Q: What does B2GP-PLYP-D3(BJ)//ωB97X-D3(BJ) give for the gas-phase dissociative electron attachment e⁻ + Hf(OMe)4(NHMe2) → Hf(OMe)4⁻ + HNMe2 (remark: not checked against measurements)?
A: The 0 K thermochemical limit for the reaction is 1.64 eV.

Q: What does r²SCAN with HSE06 band edges give for Co incorporated on the Si sublattice in GeSi3 (No. 115) (chemically ordered alloy, 1c position with a first shell of 4 Si at a mean radius of 2.36 Å) (remark: less sure for a partly filled d or f shell; this method missed its lab check)?
A: The (+/0) defect level above the top of the valence band is 0.29 eV, the (+/0) defect level below the bottom of the conduction band is 0.63 eV, the (0/-) defect level above the top of the valence band is 0.65 eV and the (0/-) defect level below the bottom of the conduction band is 0.28 eV.

Q: What does PBEsol ΔSCF on HSE06+D3(BJ) geometries give for an S atom (bonded to 3 Mo at 2.38 to 2.40 Å; 3.2 Å from the defect's centre; 1.5 Å into the monolayer MoS2 from the interface) at an O dangling bond (backed by one Al) (charge -1; 1.3 Å into the amorphous Al2O3 from the interface) in a stack of a-Al2O3/1L-MoS2 heterostructure (remark: atoms' shifts narrowly missed their lab check; one small model of the interface)?
A: The S 2p binding energy shift with respect to the same atom without the defect is -0.25 eV, the S 2p core-level shift in the initial-state approximation, with respect to the same atom in the absence of the defect is -0.24 eV and the final-state component of the S 2p CLS vs. the same atom in the defect-free cell is -0.01 eV.

Q: What does scalar-relativistic PBE0 give for a free pair of neutral iodine and rhenium atoms (lowest-lying state found, measured from the free-atom dissociation limit) (remark: not checked against measurements)?
A: The interaction energy at a separation of 0.9 Å is 495.0 eV, the interaction energy at a separation of 1 Å is 316.5 eV and the interaction energy at a separation of 1.1 Å is 205.5 eV.

Q: What does r²SCAN+rVV10 give for single W atom on S-deficient freestanding monolayer 1T-HfS2, with a closest pair of S atoms removed from the top and bottom surfaces (at the relaxed adatom position)?
A: The Q_B(W) is -0.29 e, the nearest-neighbor W–S distance is 2.35 Å and the nearest-neighbor W–Hf distance is 2.75 Å.

Task: estimate the r2SCAN result for the 10 O atoms (those within 4 Å of the defect) at an O vacancy (charge 0; the missing O was bonded to 2 Ga and 1 Zn; nearest metals Ga at 1.4 Å, Zn at 1.8 Å, Ga at 2.1 Å, Ga at 3.3 Å and Zn at 3.3 Å) in amorphous Ga-Zn-O with Ga:Zn = 1:1 (remark: not checked against measurements; a learned potential made the glass).
Answer: average initial-state O 1s BE shift vs. the same atoms in the defect-free cell -0.15 eV

Q: What does r²SCAN+rVV10 give for the reaction SiH2Cl2(g) → SiH2Cl* + Cl* (dissociative adsorption; SiH2Cl goes to the N atom and Cl to the Ga atom) at two bonded surface atoms (bare Ga and bare N) on clean GaN (10-10) (surface cell area 1.32 nm²)?
A: The product-state bond length of the newly formed Si–N bond is 1.73 Å and the product-state bond length of the newly formed Cl–Ga bond is 2.18 Å.

Task: estimate the RPBE on r²SCAN geometries result for Cr_Ru at the unstable stacking fault along the 1/3[1-100] slip path on (0001) in ruthenium (Ru) (No. 194) (remark: not checked against measurements; this method finds another magnetic state).
Answer: ΔE_seg (site adjacent to the fault plane, nearest position, negative = segregation favored) 0.001 eV

Q: What does LDA on r²SCAN+rVV10 geometries give for a free-standing (101) film of 5 cation layers cut from tetragonal (P42/nmc) Hf0.5Zr0.5O2 (indexed on a 3.6 × 3.6 × 5.2 Å cell, Hf and Zr in alternate planes, with 4 × (O replaced by NH) on each face per 45 Å² cell) (remark: not checked against measurements; sensitive to the arrangement of H)?
A: The abs. face-to-face vacuum-level offset is 0.03 eV.

Task: estimate the r²SCAN on r²SCAN+rVV10 geometries result for the reaction Si-O + H2O → Si-OH + H-O of one molecule with one Si-O bond in methyl-terminated OSG (SiCOH) with Me/Si = 1.0 (Si22C22O33H66 cell) (one bond chosen as representative, 1.63 Å long, coordination 3 O + 1 C at the attacked Si and 2 Si at the leaving O, angle at that O 130°) (remark: the same calculation in r2SCAN+rVV10 missed its lab check on reaction energies; the glass is a bond-switching model).
Answer: reaction energy ΔE referenced to the isolated molecule and the bare glass, negative if favorable 0.17 eV

Q: What does RPBE on rescaled r²SCAN geometries give for a free-standing (111) slab, 0.62 nm thick, of nickel disilicide (NiSi2) (No. 225) (6-atomic-layer slab, both surfaces Si-terminated, unrelaxed spacing of 0.78 Å to the subsurface Ni layer, ordered O adlayer (8 atoms/nm²) on the top surface, T = 300 K, transport along [10-1]) (remark: not checked against measurements)?
A: The G_ball/W is 3.63 G₀/nm, the ballistic electrical conductance divided by cross-section area is 0.445 ×10¹⁵ S/m², the (G_bal/A)/(G_bal/A)_bulk is 0.748 and the σ/σ_bulk in the constant relaxation time approximation with τ = τ_bulk is 0.639.

Q: What does LDA give for wurtzite GaN with 4.17% Li and 4.17% Nb on the cation sublattice (fully relaxed, single Ga44Li2Nb2N48 SQS, single domain) (remark: not checked against measurements)?
A: The elastic constant C11 is 334 GPa, the elastic constant C12 is 133 GPa, the elastic constant C13 is 101 GPa, the elastic constant C33 is 361 GPa and the elastic constant C44 is 87 GPa.